compound  space group  system  theory  result
Pt2Cu3  P4_2/m, #84  -  r2SCAN  lattice constant a 5.840 Å; lattice constant c 3.840 Å; density 14.73 g/cm³; mean distance to the nearest neighbour 2.533 Å; shortest distance between two atoms 2.491 Å
KLuO2  P6_3/mmc, #194  (11-20)-oriented surface, 5.0 Å thick film  r2SCAN+D3(BJ)-ATM  ionization potential 3.16 eV
YNi2B2C  I4/mmm  (100) surface, 3.5 Å film  PBEsol  density of states within about 0.2 eV of the Fermi level 0.539 states/eV per atom
MgSc2InN  P4/mmm, #123  C atom occupying a N lattice site (CN), 1 out of 8  r2SCAN  lattice constant a 4.460 Å; lattice constant c 4.364 Å; mean distance from the doped site to its 6 nearest neighbours 2.218 Å; change in volume per atom 0.830 %
Nb3Si2  P4/mbm, #127  Mn atom occupying a Nb lattice site (MnNb) (6-fold site), 1 out of 18  vdW-DF2  density of states within about 0.4 eV of the Fermi level 0.590 states/eV per atom; spin polarisation near the Fermi level -0.44 %; net spin moment of the cell 3.357 μB; largest spin moment on one atom 2.833 μB
Ni2CuAl5  R3m  (11-20) surface, 5.6 Å film  OFR2  work function 4.29 eV
HfZrVS6  P312  sheet, 2 layers  LDA  magnetic moment 0.11 μB/atom
TaW3S3Se5  Cm, #8  neutral Se-site vacancy (VSe) (site 1 of 5), 24-atom host supercell  HISS  density of states within about 0.4 eV of the Fermi level 0.241 states/eV per atom